BaSrY4O8 (F-43m) / WC (remark: doubtful: it includes the strain energy of another functional's geometry) / mixing energy relative to BaY2O4 and SrY2O4 in the Fd-3m structure 2.728 meV atom⁻¹